First-principles data

When BaTaVO6 (space group Pmc21) is calculated with r²SCAN+rVV10, the theoretical density is 6.65 g/cc, the signed distance to the hull of all other phases (positive above) is 78 meV atom⁻¹ and the E_coh is 6.63 eV/atom.

We ran r²SCAN on PrRe₂Al₂C (space group P4/mmm) and found that its theoretical density is 9.71 g/cc, its signed distance to the hull of all other phases (positive above) is 72 meV atom⁻¹ and its DOS(E_F) is 0.52 per eV per atom.

We ran r²SCAN on Cu₃BeS₄ (space group I-42m) and found that its theoretical density is 4.13 g/cc, its signed distance to the hull of all other phases (positive above) is 46 meV atom⁻¹, its E_coh is 3.88 eV/atom and its DOS(E_F) is 0.53 per eV per atom.

We ran r²SCAN on LaPd (space group Pm-3m) and found that its theoretical density is 8.25 g/cc, its signed distance to the hull of all other phases (positive above) is 77 meV atom⁻¹, its E_coh is 4.78 eV/atom and its DOS(E_F) is 0.78 per eV per atom.

When Lu₂Si₂O₇ (space group P2₁/c) is calculated with r²SCAN, the theoretical density is 6.30 g/cc, the signed distance to the hull of all other phases (positive above) is -19 meV atom⁻¹ and the E_coh is 6.93 eV/atom. Experiment gives Lu2Si2O7 (type C (monoclinic), C2/m) a density of 6.1 g/cm³ (powder, X-ray density).

When MgScZr₂N₄ (space group P4/mmm) is calculated with r²SCAN, the theoretical density is 5.56 g/cc, the signed distance to the hull of all other phases (positive above) is -1 meV atom⁻¹, the E_coh is 6.40 eV/atom and the DOS(E_F) is 0.12 per eV per atom.

We ran r²SCAN+U on TiO (space group P-62m) and found that its theoretical density is 5.06 g/cc, its signed distance to the hull of all other phases (positive above) is 13 meV atom⁻¹ and its DOS(E_F) is 0.10 per eV per atom. Measurements on TiO (cubic, Fm-3m) find a density of 4.93 g/cm³.

When Na₂HgCl₄ (space group Pbam) (treated as non-magnetic) is calculated with r²SCAN+rVV10, the theoretical density is 3.94 g/cc and the E_coh is 2.75 eV/atom.

We ran r²SCAN+rVV10 on SrPb₄Se₅ (space group I4/m) and found that its theoretical density is 7.43 g/cc, its signed distance to the hull of all other phases (positive above) is 5 meV atom⁻¹ and its E_coh is 3.80 eV/atom.

We ran r²SCAN on LaPtIr2O6 (space group Cmmm) and found that its theoretical density is 10.86 g/cc, its E_coh is 5.55 eV/atom and its DOS(E_F) is 0.313 per eV per atom.

When Al3Te5 (space group P21/c) is calculated with r²SCAN, the theoretical density is 4.49 g/cc, the signed distance to the hull of all other phases (positive above) is 35 meV atom⁻¹ and the E_coh is 3.26 eV/atom.

We ran r²SCAN on CuTaWSe₄ (space group Pmn2₁) and found that its theoretical density is 8.87 g/cc, its signed distance to the hull of all other phases (positive above) is 61 meV atom⁻¹ and its E_coh is 4.89 eV/atom.